Formula, Symmetry, Functional, Remark, Polycrystalline transverse sound velocity [km/s], Debye temperature from elastic constants [K]
ScGaAl2N4, Pm, PBEsol, -, 4.492, 661.2
Rb3NaI4, Cmmm, PBEsol, -, 1.256, 117.7
MgIr3, Imm2, HSE06, -, 2.873, 393.6
KRbAg2O4, Amm2, MACE-MPA-0 (machine-learned potential), -, 1.904, 228.7
W6AlGa2C3, Cm, SevenNet-0 (machine-learned potential), -, 1.910, 270.6
TaV3Nb2Ru2, Fmmm, PET-OMAD-S (machine-learned potential), -, 2.788, 380.1
Mg5Cd3C4, P-43m, HISS, -, 3.277, 450.7
Mg2Al3GaO8, R-3m, PBEsol, -, 4.818, 748.8
Y2NbVO8, I-4m2, PBEsol, -, 3.198, 446.7
Sc3Ir3Rh3AlGa2, Imm2, MACE-MPA-0 (machine-learned potential), -, 2.672, 359.6
ZrRhNiCu, Pmmm, PBEsol, -, 2.967, 412.2
NaLiZnSnSe4, Pc, PBEsol, -, 1.565, 175.5
AlGaSe3, Cc, SevenNet-l3i5 (machine-learned potential), -, 1.605, 173.9
Nb5V3Au4, P1, PBEsol, -, 1.952, 259.1
Sc2YGaN4, C2/m, HISS, -, 4.808, 701.8
WRuRhPt, Pmmm, PBEsol, -, 3.262, 445.9
Ca3AlGa2Si2TaO14, C2, PBEsol, -, 2.946, 429.0
HgP2, Pna21, PBEsol, -, 2.244, 263.4
Ga2AlBN4, P-42m, PBEsol, -, 5.275, 820.4
La2Zn2AlGa, Cm, PET-MAD-S 1.6 (machine-learned potential), -, 2.219, 258.1
CaLaPtCu, Amm2, PBEsol, -, 1.780, 207.7
ordered GeSe0.75S0.25, Cm, r2SCAN, -, 1.316, 143.1
Ti3Mn2Fe, P4/mmm, r2SCAN, doubtful, 3.281, 448.6
Ba2Ca2Ag4As3P, Cm, PBEsol, -, 2.367, 273.1
AgSbO2, Pnma, PBEsol, -, 1.276, 166.7
VWRhAg, Pmmm, HSE06, -, 2.855, 389.5
Pd3AlGa2O6, C2/m, MACE-MPA-0 (machine-learned potential), -, 2.350, 346.5
In3GaAl2P6, P3m1, PBEsol, -, 3.079, 360.4
Si6C3Sn2Ge, Fmm2, PET-MAD-S 1.6 (machine-learned potential), -, 3.789, 480.9
Fe2CoIr6, P-31m, SevenNet-l3i5 (machine-learned potential), -, 2.484, 346.7
MoAuSe4, P2/m, PBEsol, -, 1.806, 212.0
CsBiSeS, Cm, PET-OMAD-S (machine-learned potential), -, 1.708, 179.7